Simulation summary

* tetragonal ytterbium ruthenium phosphide (YbRu2P2) [I4/mmm, #139]: HSE06 hybrid DFT computed band gap 0.0 eV
* cubic cesium silver bismuth fluoride (Cs2AgBiF6) [Fm-3m, #225]: r2SCAN meta-GGA mean electron mass 0.78 m_e
* Na2Sc2RuO6 [C2/m]: r2SCAN meta-GGA volume 12 Å³/atom
* triclinic barium strontium chromium fluoride (BaSr2CrF8) [P-1, #2]: r2SCAN+U mean Bader basin volume (Ba) 23.4 Å³, mean Bader basin volume (Sr) 16.8 Å³, mean Bader basin volume (Cr) 12.8 Å³, mean Bader basin volume (F) 15.8 Å³